Computed values

With HSE06+D3(BJ), we obtain for Hf2GeS4Se2 in Cm (-1% uniaxial strain along [010]) a lowest zone-center optical phonon frequency (negative if imaginary) of 56.00 cm⁻¹.
With PET-OMat-S (machine-learned potential), we obtain for IrPdCuGa in F-43m a lowest zone-center optical phonon frequency (negative if imaginary) of 140.4 cm⁻¹.
With PBEsol, we obtain for rhombohedral Bi in R-3m a lowest zone-center optical phonon frequency (negative if imaginary) of 66.24 cm⁻¹.
With PBEsol, we obtain for BeCd$_4$Se$_2$Te$_3$ in Cm a lowest zone-center optical phonon frequency (negative if imaginary) of 29.93 cm⁻¹.
With r2SCAN, we obtain for BeMgSn$_2$As$_4$ in I-42m a lowest zone-center optical phonon frequency (negative if imaginary) of 78.80 cm⁻¹.
With GFN1-xTB (tight binding), we obtain for SbB$_3$N$_4$ in P-4m2 a lowest zone-center optical phonon frequency (negative if imaginary) of 77.69 cm⁻¹.
With HSE06, we obtain for WSi in P4/nmm ([100] axis strained uniaxially by -1%) a lowest zone-center optical phonon frequency (negative if imaginary) of 176.2 cm⁻¹.
Calculations on ZnIn4As4Se in R3m with PET-MAD-S 1.6 (machine-learned potential) yield a lowest zone-center optical phonon frequency (negative if imaginary) of 29.70 cm⁻¹, an isotropic average of the lattice thermal conductivity tensor at 300 K of 9.612 W m-1 K-1, an in-plane (⊥ c) lattice thermal conductivity at 300 K of 9.994 W m-1 K-1 and an isotropic average of the lattice thermal conductivity tensor at 300 K in the absence of isotopic disorder of 9.658 W m-1 K-1.
Calculations on Hf2ZnN in R-3m (+1.2% biaxial strain in the (0001) plane) with HSE06 yield a lowest zone-center optical phonon frequency (negative if imaginary) of 116.0 cm⁻¹.
Calculations on Zn$_3$Te$_2$Cl$_2$ in I2$_1$3 with r2SCAN yield a lowest zone-center optical phonon frequency (negative if imaginary) of 16.03 cm⁻¹, an average high-frequency dielectric constant of 5.534, an orientationally averaged refractive index in the long-wavelength limit of 2.353 and an optical birefringence (extraordinary minus ordinary) of 0.000.
Calculations on Cu8SF6 in R-3 with r2SCAN yield a lowest zone-center optical phonon frequency (negative if imaginary) of 54.07 cm⁻¹.
Calculations on Ti$_2$S$_2$SeTe in P3m1 with rVV10 yield a lowest zone-center optical phonon frequency (negative if imaginary) of 26.33 cm⁻¹.